Calculated properties

compound, symmetry, system, theory, result
cubic calcium copper cobalt oxide (CaCu3Co4O12), Im-3, "double counting: following, kelvin: 600", "PBEsol+DMFT at 600 K, paramagnetic", "paramagnet's gap by DMFT 0.0 eV; mass enhancement by DMFT 1.5; electronic heat capacity coefficient γ by DMFT, per formula unit 74.9 mJ/(mol K²); paramagnet's largest lasting local moment along one axis by DMFT 0.4 μB; largest instantaneous local moment along one axis by DMFT 1.36 μB"
tetragonal potassium iron cobalt phosphide (KFeCoP2), I-4m2, "double counting: fixed, kelvin: 600", "PBEsol+DMFT at 600 K with a fixed double counting, paramagnetic", "paramagnet's gap by DMFT 0.0 eV; mass enhancement by DMFT 1.3; electronic heat capacity coefficient γ by DMFT, per formula unit 6.6 mJ/(mol K²); paramagnet's largest lasting local moment along one axis by DMFT 0.2 μB; largest instantaneous local moment along one axis by DMFT 1.73 μB"
cubic Mn7O12As, F-43m, "double counting: following, kelvin: 600", "PBEsol+DMFT at 600 K, paramagnetic", paramagnet's gap by DMFT 0.0 eV; paramagnet's largest lasting local moment along one axis by DMFT 4.8 μB; largest instantaneous local moment along one axis by DMFT 4.86 μB
cubic FeBaO3, -, "double counting: following, kelvin: 600", "PBEsol+DMFT at 600 K, paramagnetic", paramagnet's gap by DMFT 0.0 eV; paramagnet's largest lasting local moment along one axis by DMFT 3.8 μB; largest instantaneous local moment along one axis by DMFT 3.98 μB